the gas-phase oxidative addition CoCl2 + CH4 → CoH(CH3)Cl2 was studied in ωB97X-D3(BJ) (remark: spin-contaminated; a species has a lower, rearranged form), where its Hirshfeld charge on the Co in the product equals 0.24 e.